DFT results

monoclinic Cu2GeO3 (space group Cc) / r2SCAN / average on-site IFC (Cu): 104 N/m / average on-site IFC (Ge): 512 N/m / average on-site IFC (O): 241 N/m
tetragonal LaMg2H7 (space group P41212) / r2SCAN / average on-site IFC (La): 168 N/m / average on-site IFC (Mg): 101 N/m / average on-site IFC (H): 57 N/m
SrZrSi3O9 (space group P-6c2) / r2SCAN / average on-site IFC (Sr): 72 N/m / average on-site IFC (Zr): 388 N/m / average on-site IFC (Si): 758 N/m / average on-site IFC (O): 330 N/m
cubic CuIn5Se8 (space group F-43m) / r²SCAN+rVV10 / average on-site IFC (Cu): 46 N/m / average on-site IFC (In): 109 N/m / average on-site IFC (Se): 110 N/m